crystal  symmetry  system  functional  remark  result
F4Fr5H  I4/m, #87  -  PBEsol  -  θD from elastic constants 127.8 K
Ge2Pt3  Cmcm, #63  tantalum substituting for germanium (7-fold site), 1 in every 12 substituted  optPBE-vdW  doubtful: it includes the strain energy of another functional's geometry  ΔE_sub 0.26 eV
Hf3O  P6322, #182  (11-20) face, d_slab = 5.5 Å  r2SCAN  -  surface energy per unit area 2.45 J m⁻²
B20 FeSi  -  molybdenum substituting for silicon, 1 in every 16 substituted  r2SCAN+rVV10  -  total spin magnetic moment of the cell 14.04 μ_B; largest single-site spin moment (m_max) 1.798 μ_B
AlCoIrTa  R3m, #160  neutral cobalt antisite on the iridium site, vs. pure elements, 32 atoms/cell  SevenNet-l3i5 (machine-learned potential)  -  formation enthalpy 0.18 eV
Ge5NbSi3Ti3  P2, #3  copper substituting for germanium (next to 4 Ge, 1 Nb, 5 Si and 4 Ti), 1 in every 15 substituted  r2SCAN  -  unit cell dimension a 4.933 Å; b lattice parameter 8.479 Å; unit-cell parameter c 5.002 Å; average distance from the dopant site to its 14 nearest neighbors 2.845 Å; relative variation of the volume per atom -0.225 %
Cd3Hg6S2Te8Zn  Cm, #8  -  HSE06  -  theoretical band-gap energy 0.17 eV
CuHf4Pd  Cmmm, #65  neutral vacancy on the copper sublattice, vs. pure elements, 36 atoms/cell  HSE06  doubtful: it includes the strain energy of another functional's geometry  formation enthalpy 1.28 eV
B20 NiSi  P213  Au substituting for Si, 1 in 16  PBEsol  -  ΔE_sub -0.11 eV
In4Mg4Sn  I4/mmm, #139  (001) face, d_slab = 6.6 Å  HSEsol  doubtful: it includes the strain energy of another functional's geometry  surface energy per unit area 0.70 J m⁻²
Ta2NbV3N6  P-6  neutral Nb-on-Ta antisite (site 1 of 2), 36-atom cell, from the pure elements  TM  doubtful: it includes the strain energy of another functional's geometry  formation enthalpy 0.04 eV
AlMg4Sn  P4/mmm, #123  mercury substituting for aluminum, 1 in every 4 substituted  OFR2  -  ΔE_sub -0.81 eV
AlY6Zn5  Cmmm, #65  (010) face, d_slab = 7.5 Å  optPBE-vdW  -  near-Fermi-level density of states (DOS, window half-width ≈ 0.2 eV) 0.898 states/eV per atom
Mo4Nb3W4  C2/m, #12  (110) face, d_slab = 8.9 Å  vdW-DF2  doubtful: it includes the strain energy of another functional's geometry  surface energy per unit area 2.48 J m⁻²
BCa2Ir  R3m, #160  neutral vacancy on the iridium sublattice, 28 atoms/cell  LAK  -  near-Fermi-level density of states (DOS, window half-width ≈ 0.4 eV) 0.556 states/eV per atom
C2GaTa4Zn  P-6m2, #187  (11-20) face, d_slab = 6.2 Å  r2SCAN+SOC  -  near-Fermi-level density of states (DOS, window half-width ≈ 0.2 eV) 0.559 states/eV per atom